Computed values

We ran r2SCAN on Ba2Cr2F2OSe2 [I4/mmm] and found that its mean Bader effective charge Q_B of Ba is 1.58 e, its mean Bader effective charge Q_B of Cr is 1.25 e, its mean Bader effective charge Q_B of O is -1.38 e, its mean Bader effective charge Q_B of Se is -1.29 e and its mean Bader effective charge Q_B of F is -0.85 e.

We ran r2SCAN+U on TlCeCu2F8 (thallium cerium copper fluoride) [I422] and found that its mean Bader effective charge Q_B of Tl is 0.91 e, its mean Bader effective charge Q_B of Ce is 2.46 e, its mean Bader effective charge Q_B of Cu is 1.35 e and its mean Bader effective charge Q_B of F is -0.76 e.

We ran r2SCAN+U on CaFeO6SnSr [F-43m] and found that its mean Bader effective charge Q_B of Sr is 1.64 e, its mean Bader effective charge Q_B of Ca is 1.66 e, its mean Bader effective charge Q_B of Fe is 2.02 e, its mean Bader effective charge Q_B of Sn is 2.58 e and its mean Bader effective charge Q_B of O is -1.32 e.

When K5NaF6 (potassium sodium fluoride) [C2/m] is calculated with r2SCAN, the mean Bader effective charge Q_B of K is 0.87 e, the mean Bader effective charge Q_B of Na is 0.90 e and the mean Bader effective charge Q_B of F is -0.87 e.

When sodium hexachloroplumbate(IV) [R-3] is calculated with r2SCAN+rVV10, the mean Bader effective charge Q_B of Na is 0.88 e, the mean Bader effective charge Q_B of Pb is 1.75 e and the mean Bader effective charge Q_B of Cl is -0.59 e.

When the Fe-Ni-Pd compound FeNi5Pd12 [Cmmm] is calculated with r2SCAN, the mean Bader effective charge Q_B of Fe is 0.83 e, the mean Bader effective charge Q_B of Ni is 0.31 e and the mean Bader effective charge Q_B of Pd is -0.20 e.

When ZrMnCo2Ir2Al2 [P-4m2] is calculated with r2SCAN, the mean Bader effective charge Q_B of Zr is 1.65 e, the mean Bader effective charge Q_B of Mn is 0.76 e, the mean Bader effective charge Q_B of Co is -0.49 e, the mean Bader effective charge Q_B of Ir is -2.61 e and the mean Bader effective charge Q_B of Al is 1.90 e.

We ran r2SCAN on the Zr-Au-Al compound Zr2Au4Al3 [Cmce] and found that its mean Bader effective charge Q_B of Zr is 1.60 e, its mean Bader effective charge Q_B of Au is -2.12 e and its mean Bader effective charge Q_B of Al is 1.77 e.

We ran r2SCAN on La3Rh3Si2 (lanthanum rhodium silicide) [Pnma] and found that its mean Bader effective charge Q_B of La is 1.39 e, its mean Bader effective charge Q_B of Rh is -1.33 e and its mean Bader effective charge Q_B of Si is -0.09 e.

We ran r2SCAN+U on RhTiF6 (rhodium titanium fluoride) [P-1] and found that its mean Bader effective charge Q_B of Rh is 1.41 e, its mean Bader effective charge Q_B of Ti is 2.56 e and its mean Bader effective charge Q_B of F is -0.66 e.

When the Ag-Au compound Ag13Au2 [P-1] is calculated with r2SCAN, the mean Bader effective charge Q_B of Ag is 0.05 e and the mean Bader effective charge Q_B of Au is -0.34 e.

When LaCo2SnSb (lanthanum cobalt tin antimonide) [P4/nmm] is calculated with r2SCAN, the mean Bader effective charge Q_B of La is 1.52 e, the mean Bader effective charge Q_B of Co is -0.43 e, the mean Bader effective charge Q_B of Sn is -0.11 e and the mean Bader effective charge Q_B of Sb is -0.56 e.

We ran r2SCAN on the Ca-Sc-Ga compound CaSc2Ga9 [P4/mmm] and found that its mean Bader effective charge Q_B of Ca is 1.22 e, its mean Bader effective charge Q_B of Sc is 1.42 e and its mean Bader effective charge Q_B of Ga is -0.45 e.

When the Nb-Fe-Ag compound NbFe4Ag [F-43m] is calculated with r2SCAN, the mean Bader effective charge Q_B of Nb is 1.05 e, the mean Bader effective charge Q_B of Fe is -0.15 e and the mean Bader effective charge Q_B of Ag is -0.44 e.

We ran r2SCAN+rVV10 on cubic tripotassium antimonide [Fm-3m] and found that its mean Bader effective charge Q_B of K is 0.70 e and its mean Bader effective charge Q_B of Sb is -2.11 e.

When the Y-Ag-Al compound YAg8Al4 [I4/mmm] is calculated with r2SCAN, the mean Bader effective charge Q_B of Y is 1.76 e, the mean Bader effective charge Q_B of Ag is -0.70 e and the mean Bader effective charge Q_B of Al is 0.96 e.

We ran r2SCAN on ScHfN2 (scandium hafnium nitride) [P63/mmc] and found that its mean Bader effective charge Q_B of Sc is 1.70 e, its mean Bader effective charge Q_B of Hf is 2.21 e and its mean Bader effective charge Q_B of N is -1.95 e.

We ran r2SCAN+U+rVV10 on Cs3LiCu2Br8 (cesium lithium copper bromide) [C2/m] and found that its mean Bader effective charge Q_B of Cs is 0.86 e, its mean Bader effective charge Q_B of Li is 0.91 e, its mean Bader effective charge Q_B of Cu is 0.78 e and its mean Bader effective charge Q_B of Br is -0.63 e.

When Cs2RbLaCl6 [C2/m] is calculated with r2SCAN+rVV10, the mean Bader effective charge Q_B of Cs is 0.89 e, the mean Bader effective charge Q_B of Rb is 0.86 e, the mean Bader effective charge Q_B of La is 2.11 e and the mean Bader effective charge Q_B of Cl is -0.79 e.

We ran r2SCAN+rVV10 on C2H9AsN4O4S [P-1] and found that its mean Bader effective charge Q_B of C is 1.34 e, its mean Bader effective charge Q_B of H is 0.54 e, its mean Bader effective charge Q_B of As is 2.82 e, its mean Bader effective charge Q_B of O is -1.24 e, its mean Bader effective charge Q_B of N is -1.32 e and its mean Bader effective charge Q_B of S is -0.06 e.

We ran r2SCAN on the Sr-Ag-In compound Sr2Ag4In3 [Cmce] and found that its mean Bader effective charge Q_B of Sr is 1.36 e, its mean Bader effective charge Q_B of Ag is -0.61 e and its mean Bader effective charge Q_B of In is -0.09 e.

We ran r2SCAN on NbMnCo4 [F-43m] and found that its mean Bader effective charge Q_B of Nb is 1.13 e, its mean Bader effective charge Q_B of Mn is 0.49 e and its mean Bader effective charge Q_B of Co is -0.40 e.

We ran r2SCAN on the Ti-Nb-Mo compound Ti8NbMo2 [C2/m] and found that its mean Bader effective charge Q_B of Ti is 0.65 e, its mean Bader effective charge Q_B of Nb is -1.39 e and its mean Bader effective charge Q_B of Mo is -1.92 e.

When Ba5SnCl5 (barium tin chloride) [C2/m] is calculated with r2SCAN+rVV10, the mean Bader effective charge Q_B of Ba is 1.32 e, the mean Bader effective charge Q_B of Sn is -2.13 e and the mean Bader effective charge Q_B of Cl is -0.90 e.

We ran r2SCAN+U on dibarium ferrite [C2/c] and found that its mean Bader effective charge Q_B of Ba is 1.58 e, its mean Bader effective charge Q_B of Fe is 1.72 e and its mean Bader effective charge Q_B of O is -1.32 e.

We ran r2SCAN on ClF6K3 [P21/c] and found that its mean Bader effective charge Q_B of K is 0.89 e, its mean Bader effective charge Q_B of Cl is 1.20 e and its mean Bader effective charge Q_B of F is -0.65 e.

When Ni5Ge2 (nickel germanide) [Cccm] is calculated with r2SCAN, the mean Bader effective charge Q_B of Ni is -0.06 e and the mean Bader effective charge Q_B of Ge is 0.14 e.

We ran r2SCAN on the Fe-Rh-Au compound FeRhAu2 [P4mm] and found that its mean Bader effective charge Q_B of Fe is 0.77 e, its mean Bader effective charge Q_B of Rh is -0.31 e and its mean Bader effective charge Q_B of Au is -0.23 e.

We ran r2SCAN on the Ni-Rh-Pt compound Ni3RhPt4 [I4/mmm] and found that its mean Bader effective charge Q_B of Ni is 0.45 e, its mean Bader effective charge Q_B of Rh is 0.12 e and its mean Bader effective charge Q_B of Pt is -0.37 e.

We ran r2SCAN+rVV10 on the Ba-In-Bi compound BaIn3Bi3 [R-3] and found that its mean Bader effective charge Q_B of Ba is 1.26 e, its mean Bader effective charge Q_B of In is 0.19 e and its mean Bader effective charge Q_B of Bi is -0.61 e.

We ran r2SCAN+rVV10 on NpPuBr5 (neptunium plutonium bromide) [P21/m] and found that its mean Bader effective charge Q_B of Np is 1.78 e, its mean Bader effective charge Q_B of Pu is 1.65 e and its mean Bader effective charge Q_B of Br is -0.68 e.

When BaGaNbO5 (barium gallium niobium oxide) [C2/c] is calculated with r2SCAN, the mean Bader effective charge Q_B of Ba is 1.62 e, the mean Bader effective charge Q_B of Ga is 1.93 e, the mean Bader effective charge Q_B of Nb is 2.91 e and the mean Bader effective charge Q_B of O is -1.29 e.